Simulation summary

Within r2SCAN+rVV10, a shorted capacitor of polar (Pca21) Hf0.5Zr0.5O2 (001) between W(110) electrodes (8 cation planes thick, ordered alloy, bcc W strained to fit the film, abrupt single-domain model, polarization counted from cubic fluorite, polarized from bottom to top, with one added H atom between cation planes 7 and 8 from the bottom, one per 79 Å², neutral cell, planes counted from the interface that the polarization points away from) (remark: not checked against measurements) is found to have a shift of the local bands in cation layer 7 caused by the defect, measured from the Fermi energy of -0.31 eV and a shift of the local bands in cation layer 8 caused by the defect, measured from the Fermi energy of -0.05 eV.

a short-circuited W(110)/ZrO$_2$(001)/W(110) capacitor with a polar Pca2_1 film (8 cation planes thick, bcc W strained to fit the film, abrupt single-domain model, polarization counted from cubic fluorite, polarized from bottom to top, with one O moved from the film's outermost layer into the electrode at the bottom interface, one per 80 Å², neutral cell, planes counted from the interface that the polarization points away from) was studied in r2SCAN+rVV10 (remark: not checked against measurements), where its shift of the local bands in cation layer 7 caused by the defect, measured from the Fermi energy equals 0.01 eV and its shift of the local bands in cation layer 8 caused by the defect, measured from the Fermi energy equals 0.00 eV.